DFT results

rhombohedral manganese carbodiimide (MnCN2) in R-3m was studied in HSE, where its E_form equals -0.28 eV per atom.
tetragonal YScH4 in P4/mmm was studied in GGA-PBE, where its E_form equals -0.68 eV per atom.
Within GGA-PBE, rhombohedral titanium(III) chloride (TiCl3) in R32 is found to have a density ρ of 2.66 g/cm^3, an energy relative to competing phases of 67 meV per atom and a cohesive energy E_c of 4.00 eV per atom. As measured, TiCl3 (hexagonal) has a density of 2.64 g/cm³ (298 K). As measured, TiCl3 (phase not stated) has a cohesive energy of 3.93 eV per atom (heats of formation).
Within r2SCAN+U, with Eu²⁺ and U = 5 eV, monoclinic Eu2PO3N in P21/m is found to have a r2SCAN+U energy of the lowest unoccupied 4f state of 11.2 eV and a r2SCAN+U energy of the highest occupied 4f state of 1.0 eV.
NiMn2F6 in P42/mnm was studied in r²SCAN, where its highest magnetic moment on any atom equals 4.20 μB, its magnetic polarization J equals 0.00 T and its min(E_non-FM) − E_FM equals -44.7 meV per magnetic atom.
monoclinic Cl2·H2O in P21 was studied in r²SCAN, where its mean atomic volume equals 17.9 A^3/atom.
monoclinic Be2(BH4)F3 in P21/c was studied in r2SCAN+rVV10, where its net spin moment equals 0.00 μB per atom.
Within r²SCAN, rhombohedral Sc2CO in R-3m is found to have a bulk modulus K of 174 GPa.
monoclinic lutetium thiophosphate (LuPS4) in P21/c was studied in r2SCAN+rVV10, where its hydrolysis energy (forming H2S) equals -0.97 eV per H₂O.
cubic scandium trifluoride was studied in r²SCAN, where its density ρ equals 2.57 g/cm^3 and its energy relative to competing phases equals -4213 meV per atom. In experiments on it, the density is 2.53 g/cm³ (293 K).
GeTa2Te4 in C2/c was studied in r²SCAN, where its density ρ equals 8.01 g/cm^3, its energy relative to competing phases equals -63 meV per atom, its cohesive energy E_c equals 4.55 eV per atom and its DOS(E_F) equals 0.04 per eV per atom.
orthorhombic Y6Co2Bi in Immm was studied in r2SCAN+rVV10, where its net spin moment equals 0.08 μB per atom.